Calculated properties

When monoclinic MnSTe in P2/m is calculated with LDA, the magnetic moment is 0.87 μB/atom.